Computed values

r²SCAN gives hexagonal Ti3Nb3GeSi2 [#189] a volume of 16.1 A^3/atom.
HSE06+D3 gives monoclinic VCdI4 [#12] a volume of 35.4 A^3/atom.